DFT results

CuPd4O5 in P4_2/m by r²SCAN+U -> bulk modulus 176 GPa
Ta2MnB2 in P4/mbm, (201) surface by DFT-r2SCAN -> work function 4.51 eV